{"formula": "KO5PuTi", "sg": "C2/c", "xc": "DFT-r2SCAN", "volume [Å³ per atom]": 16.1}
{"formula": "Rb2KNpCl6", "sg": "P21/c", "xc": "r2SCAN+U", "volume [Å³ per atom]": 34.2}
{"formula": "CaLa2Pt", "sg": "Cmcm", "xc": "DFT-r2SCAN", "volume [Å³ per atom]": 31.5}
{"formula": "Mo2NiO8Pb", "sg": "P-3m1", "xc": "r2SCAN+U", "volume [Å³ per atom]": 15.7}